Q: What does rVV10 give for W3MoSe2Te6 in P3m1?
A: The lowest optical phonon at the zone centre (negative if imaginary) is 14.81 cm⁻¹.

Q: What does SevenNet-l3i5 (machine-learned potential) give for tetragonal Mg$_4$Zn$_3$Ga in P4/mmm?
A: The volume is 18 Å³ per atom.

Q: What does r²SCAN give for Cu3Al5 in P-6m2?
A: The density of states within about 0.2 eV of the Fermi level is 0.243 states/eV per atom.

Q: What does rVV10 give for tetragonal MgFePt$_2$ in P4/mmm ((001)-plane biaxial strain: -0.5%) (remark: without LO-TO splitting)?
A: The top optical phonon is 292 cm⁻¹.

Q: What does GGA-PBEsol give for orthorhombic RhAsTe in Pca2$_1$?
A: The hole mass (harmonic mean over directions) is 0.276 m_e, the shear modulus (Hill average) is 80.49 GPa, the Young's modulus (Hill average) is 201.8 GPa, the Poisson's ratio (Hill average) is 0.253 and the longitudinal speed of sound in a polycrystal is 5.292 km/s.

Q: What does LDA give for orthorhombic AgHS in Aem2?
A: The lowest optical phonon at the zone centre (negative if imaginary) is 50.61 cm⁻¹.

Q: What does vdW-DF3-opt2 give for trigonal Cd$_8$S$_7$O in P3m1?
A: The mean electron mass is 0.09 electron masses.

Q: What does GGA-PBEsol give for rhombohedral VPbO$_2$ in R$\bar{3}$m?
A: The net moment is 0.4 μB per atom.

Q: What does GGA-PBEsol give for rhombohedral ordered NaBr$_{0.5}$I$_{0.5}$ in R$\bar{3}$m?
A: The volume is 29 Å³ per atom.

Task: estimate the r²SCAN result for trigonal Ti$_2$Ru in P$\bar{3}$m1.
Answer: net moment 0.4 μB per atom

Q: What does r2SCAN+D4 give for orthorhombic Ga$_2$AlBP$_4$ in Amm2 ([010] axis strained by -4.5%, remaining dimensions unchanged) (remark: doubtful)?
A: The mean electronic relative permittivity is 9.251 and the long-wavelength refractive index (mean over directions) is 3.042.

Q: What does r2SCAN+D3(BJ) give for trigonal TaPtS$_3$Se in P3m1?
A: The energy of formation is -0.5 eV per atom.

Q: What does GGA-PBEsol give for Be2Si2AsP3 in C2?
A: The longitudinal speed of sound in a polycrystal is 7.888 km/s, the transverse speed of sound in a polycrystal is 4.774 km/s and the elastic Debye temperature is 611.0 K.

Task: estimate the MACE-MPA-0 (machine-learned potential) result for B11 TiAg in P4/nmm (+3.6% shear strain between [100] and [001]).
Answer: energy relative to the unstrained cell 3.857 meV/atom and shear stress 1.946 GPa

Q: What does GGA-PBEsol give for rhombohedral LaFeCo$_2$ in R$\bar{3}$m?
A: The elastic constant C12 is 67.63 GPa, the elastic constant C13 is 54.53 GPa, the elastic constant C33 is 156.4 GPa, the elastic constant C44 is 17.69 GPa, the largest spin moment on one atom is 1.744 μB and the Poisson's ratio (Hill average) is 0.324.

Q: What does GFN1-xTB (tight binding) give for rhombohedral B$_4$PAs$_2$Sb in R3m ((11$\bar{2}$0)-plane biaxial strain: +1%)?
A: The volume is 14 Å³ per atom.

Q: What does PBEsol+DMFT give for monoclinic Zr$_2$Co$_2$NiIr in C2/m?
A: The theoretical band gap is 0.0 eV.

Task: estimate the SCAN+rVV10 result for trigonal BaBePH in P3m1.
Answer: volume 17 Å³ per atom

Task: estimate the r²SCAN result for cubic CrCu$_3$ in Pm$\bar{3}$m (remark: not the ground state; without LO-TO splitting).
Answer: top optical phonon 264 cm⁻¹

Task: estimate the LDA result for tetragonal HfTiMnNi in P4mm.
Answer: theoretical band gap 0.0 eV

Task: estimate the GFN1-xTB (tight binding) result for hexagonal-diamond germanium in P6$_3$/mmc (+3% strain applied along the [1$\bar{1}$00] axis).
Answer: theoretical band gap 0.0 eV

Q: What does r²SCAN give for monoclinic CoPt$_3$ in C2/m ((001)-plane biaxial strain: +1.2%)?
A: The lattice constant a is 9.197 Å, the lattice constant b is 2.776 Å, the lattice constant c is 4.682 Å, the density is 18.26 g/cm³, the mean distance to the nearest neighbour is 2.705 Å and the shortest distance from Pt to its first shell of neighbours is 2.699 Å.

Task: estimate the HSE06 result for orthorhombic ordered SnSe$_{0.5}$S$_{0.25}$Te$_{0.25}$ in Cmmm.
Answer: volume 27 Å³ per atom

Task: estimate the r²SCAN result for cubic FrCdI$_3$ in Pm$\bar{3}$m.
Answer: volume 43 Å³ per atom

Task: estimate the OFR2 result for GeSi7 in P3m1.
Answer: volume 20 Å³ per atom

Task: estimate the LDA result for monoclinic AgBSe$_2$ in Cc (at 8 gigapascals).
Answer: theoretical smallest direct gap 0.363 eV

Q: What does r²SCAN give for rhombohedral ordered In$_{0.5}$Ga$_{0.5}$AlO$_3$ in R$\bar{3}$ (+0.5% strain applied along the [0001] axis)?
A: The volume is 11 Å³ per atom.

Task: estimate the GGA-PBEsol result for In4GaAs4Sb in R3m.
Answer: lowest optical phonon at the zone centre (negative if imaginary) 27.06 cm⁻¹

Task: estimate the GGA-PBEsol result for orthorhombic IrGe$_2$ in Pnnm.
Answer: volume 17 Å³ per atom

Task: estimate the GGA-PBEsol result for rhombohedral Gd$_6$TeO$_{12}$ in R$\bar{3}$.
Answer: elastic Debye temperature 403.9 K

Q: What does Stillinger-Weber (force field) give for trigonal Cd$_5$HgSe$_4$Te$_2$ in P3m1?
A: The shear modulus (Hill average) is 23.95 GPa, the Young's modulus (Hill average) is 61.68 GPa, the elastic constant C11 is 80.84 GPa, the elastic constant C12 is 33.12 GPa, the elastic constant C13 is 30.20 GPa and the elastic constant C33 is 87.35 GPa.

Q: What does PET-OMat-S (machine-learned potential) give for hexagonal LuRu$_3$B$_2$ in P6/mmm?
A: The energy of formation is -0.5 eV per atom.